BaPd6Si4 (P-6m2), neutral Si vacancy (9-fold site), 33-atom cell; r²SCAN; density of states within about 0.4 eV of the Fermi level: 0.368 states/eV per atom
Co1 Cu1 Ru2 (P-6m2, no. 187), neutral antisite Ru on the Cu sublattice, periodic cell with 36 atoms; r²SCAN; density of states within about 0.4 eV of the Fermi level: 0.976 states/eV per atom; spin polarisation near the Fermi level: 13.04 %; largest spin moment on one atom: 1.982 μB
Pd7 Y1 (Fm-3m, no. 225), neutral H interstitial defect, periodic cell with 32 atoms; r²SCAN+SOC (remark: doubtful); density of states within about 0.4 eV of the Fermi level: 0.956 states/eV per atom
As1 Au1 Sr1 (P-6m2, no. 187); r²SCAN; density of states within about 0.4 eV of the Fermi level: 0.193 states/eV per atom
Al4 Cu2 Ir2 Ru1 (C2, no. 5), substitutional Au on the Ru site, on 1 of 4 sublattice sites; OFR2; density of states within about 0.4 eV of the Fermi level: 0.581 states/eV per atom
SrMgPdZn (R3m), K substituting for Sr, 1 in 13; rev-vdW-DF2; density of states within about 0.4 eV of the Fermi level: 0.487 states/eV per atom
Au2In3Sb (P-4m2), Pb substituting for In (site 3 of 3), 16.7% Pb; LDA; density of states within about 0.4 eV of the Fermi level: 0.381 states/eV per atom
Co6 Mg1 P4 (P-6m2, no. 187), substitutional Te on the P site (9-fold site), on 1 of 12 sublattice sites; HSE; density of states within about 0.4 eV of the Fermi level: 0.404 states/eV per atom
Ga1 Pd6 Zr1 (P4/mmm, no. 123), substitutional Ag on the Pd site (next to 2 Ga, 8 Pd and 2 Zr), on 1 of 24 sublattice sites; GGA-PBEsol (remark: doubtful); density of states within about 0.4 eV of the Fermi level: 0.382 states/eV per atom
In1 Pt2 Pu2 (P4/mbm, no. 127); PBEsol+SOC (remark: not the ground state); density of states within about 0.4 eV of the Fermi level: 2.250 states/eV per atom; largest spin moment on one atom: 4.522 μB; largest orbital moment on one atom, in size: 2.621 μB
Cu7 Rh1 (Fm-3m, no. 225), neutral antisite Cu on the Rh sublattice, periodic cell with 32 atoms; vdW-DF-cx; density of states within about 0.4 eV of the Fermi level: 0.398 states/eV per atom
tau-MnAl (P4/mmm); TM; density of states within about 0.4 eV of the Fermi level: 0.561 states/eV per atom; spin polarisation near the Fermi level: -38.02 %; largest spin moment on one atom: 2.482 μB; vs measured: MnAl (τ, P4/mmm): ordered moment = 1.94 μB (for Mn)
LaNiGe (P4/nmm), neutral Ge vacancy, 24-atom cell; MS-B86bl; density of states within about 0.4 eV of the Fermi level: 0.793 states/eV per atom
Cu2 Ni1 Pd3 Sn2 (Pmmm, no. 47); HSE; density of states within about 0.4 eV of the Fermi level: 0.369 states/eV per atom; energy of mixing from Pd2CuSn and Ni2CuSn in the Pmmm structure: 10.54 meV/atom
Fe6 Hf1 Zn6 (C2/m, no. 12), neutral Fe vacancy (site 2 of 2), periodic cell with 26 atoms; r²SCAN; density of states within about 0.4 eV of the Fermi level: 0.605 states/eV per atom; spin polarisation near the Fermi level: -31.14 %; net spin moment of the cell: 25.79 μB; largest spin moment on one atom: 2.771 μB
ordered Ge0.5Si6.5C (Cm, no. 8), neutral Si vacancy (site 3 of 10), periodic cell with 32 atoms; SG4; density of states within about 0.4 eV of the Fermi level: 0.165 states/eV per atom
Fe7 Si2 Y3 (C2/m, no. 12), neutral antisite Fe on the Y sublattice (16-fold site), periodic cell with 36 atoms; r²SCAN; density of states within about 0.4 eV of the Fermi level: 0.547 states/eV per atom; spin polarisation near the Fermi level: -29.27 %; net spin moment of the cell: 45.64 μB; largest spin moment on one atom: 3.232 μB
P3 Rh1 (Im-3, no. 204), neutral Ar interstitial defect, periodic cell with 32 atoms; GGA-PBEsol; density of states within about 0.4 eV of the Fermi level: 0.126 states/eV per atom
1T-ZrTe2 (P-3m1), Pb substituting for Zr, 11.1% Pb; HSE; density of states within about 0.4 eV of the Fermi level: 0.283 states/eV per atom
Au1 Cu1 In6 La2 (Amm2, no. 38); BEEF-vdW; density of states within about 0.4 eV of the Fermi level: 0.435 states/eV per atom; energy of mixing from LaCuIn3 and LaAuIn3 in the I4mm structure: 3.619 meV/atom
In5 La6 Zn1 (Cmmm, no. 65); GGA-PBEsol; density of states within about 0.4 eV of the Fermi level: 0.814 states/eV per atom
Cu1 S3 Se1 Sn2 (R-3m, no. 166), neutral S vacancy, periodic cell with 28 atoms; r²SCAN+D3(BJ)-ATM; density of states within about 0.4 eV of the Fermi level: 0.247 states/eV per atom
As1 Au1 Pd5 (P4/mmm, no. 123), substitutional In on the Pd site (11-fold site), on 1 of 20 sublattice sites; GGA-PBEsol; density of states within about 0.4 eV of the Fermi level: 0.483 states/eV per atom
Ba1 Cu1 Ir1 (C2/m, no. 12); r²SCAN+SOC; density of states within about 0.4 eV of the Fermi level: 0.459 states/eV per atom